Calculated properties

rev-vdW-DF2 predicts that cyclo[CH2CH2CHCHCH] adsorbed on Ru(0001) has a total net Bader charge summed over the adsorbate atoms of -0.31 e, an adsorption-induced work function shift Δφ for a surface area of 1.02 nm² per adsorbate of -0.88 eV and a harmonic ν_max of the adsorbate of 3036 cm-1. r2SCAN+rVV10 gives hexafluoroacetylacetone (enol) adsorbed on amorphous SiO2 with 4.1 OH per nm² (adsorbed without dissociation, 0.69/nm²) (remark: one small patch, and a learned potential made the glass; the surface is metastable, as it has a lower form) a q_ads (Bader, net) of 0.01 e and a VL shift upon adsorption of 0.10 eV. rev-vdW-DF2 predicts that ZnI on Mo(110) (remark: a bond is so stretched that an adsorbate may be little more than its pieces) has a total net Bader charge summed over the adsorbate atoms of -0.41 e, an adsorption-induced work function shift Δφ for a surface area of 1.12 nm² per adsorbate of -0.42 eV and a harmonic ν_max of the adsorbate of 149 cm-1. rev-vdW-DF2 gives CH3CHCHC on Ir(211) a total net Bader charge summed over the adsorbate atoms of -0.37 e, an adsorption-induced work function shift Δφ for a surface area of 1.09 nm² per adsorbate of -0.52 eV and a harmonic ν_max of the adsorbate of 3020 cm-1.